Calculations on Pa2Se4Cl (Ima2) with r2SCAN+rVV10 yield a states at Fermi level with spin-orbit coupling of 0.48 per eV per atom.
Calculations on LiBaNpF8 (P1) with r2SCAN+U yield a theoretical least direct gap of 1.71 eV and a theoretical band gap with spin-orbit coupling of 1.49 eV.